DFT results

Hf3SnSe8 (space group P2/m, No. 10), neutral antisite Sn on the Se sublattice (site 2 of 3), 24-atom simulation cell / HSE06+D3(BJ) / calculated widest gap near the Fermi level: 0.731 eV / calculated gap between filled and empty levels: 0.731 eV